DFT results

Cu2GeS3 (Imm2) | HSEsol (remark: without LO-TO splitting) | top optical phonon: 432 cm⁻¹
TaNi5 intermetallic (P-62m) | BEEF-vdW (remark: without LO-TO splitting) | top optical phonon: 279 cm⁻¹
PdPbF6 (R-3m) | DFT (PBEsol) (remark: without LO-TO splitting) | top optical phonon: 567 cm⁻¹
Au2HPS4 (P1) | r2SCAN+D3(BJ) (remark: without LO-TO splitting) | top optical phonon: 2577 cm⁻¹